{"formula": "Rh6NaAs4", "sg": "P-6m2", "xc": "r²SCAN", "shear modulus [GPa]": 67, "Young's modulus [GPa]": 180}
{"formula": "MnNiCuO4", "sg": "P4_322", "xc": "r²SCAN+U", "shear modulus [GPa]": 66, "Young's modulus [GPa]": 176}
{"formula": "Ni6FeZr2", "sg": "C2/m", "xc": "r²SCAN", "shear modulus [GPa]": 73, "Young's modulus [GPa]": 193}
{"formula": "Al2Pd5", "sg": "Cccm", "xc": "r²SCAN", "shear modulus [GPa]": 38, "Young's modulus [GPa]": 105}